Simulation summary

Q: What does ωB97M-V/C-PCM//B3LYP-D4 give for the aqueous cleavage of the Si-Si bond of Si(OH)3-Si(SiH3)3 (a cluster model of silicon) by F⁻ (3 further explicit waters, etchant at 1 mol/L, associative path) (remark: this method missed its lab check)?
A: The Gibbs free energy barrier at 25 °C (largest rise from the reactants or any preceding minimum) is 39.4 kJ/mol and the log10 of the per-bond transition state theory rate in s⁻¹ at 25 °C in 1 M etchant is 5.9.

Task: estimate the r2SCAN on HSE06 geometries result for Sn on Si's site next to interstitial Na in α-quartz SiO2 (P3221) (charge 0, spin 1/2, about C1 symmetry).
Answer: combined contribution of all sodium atoms to the net spin magnetisation 0.00 electrons, combined contribution of all oxygen atoms to the net spin magnetisation 0.50 electrons, combined contribution of all silicon atoms to the net spin magnetisation 0.01 electrons and combined contribution of all tin atoms to the net spin magnetisation 0.49 electrons

Q: What does RPBE give for S GB diffusion in fcc Cu (along the Σ7 (321)[-111] symmetric tilt GB) (remark: the same calculation in r2SCAN missed its lab check)?
A: The segregation energy relative to the most stable site in bulk Cu (negative = favourable) is -0.91 eV.

Q: What does HSE06 on r2SCAN geometries give for an O atom (bonded to 2 In and 2 Zn at 1.98 to 2.53 Å) in amorphous InZnO_x (In/Zn = 5/1) (pristine, quenched model 6) (remark: such values missed their lab check; a learned potential made the glass)?
A: The ¹⁷O NMR quadrupolar coupling parameter C_Q is 2.58 MHz.